Simulation summary

Compound & Space group & Method & Bulk modulus [GPa] \\
\hline
Au$_{2}$TeBr$_{6}$ & R$\bar{3}$ & vdW-DF-cx & 28 \\
PbSrSSe & R3m & r2SCAN & 51 \\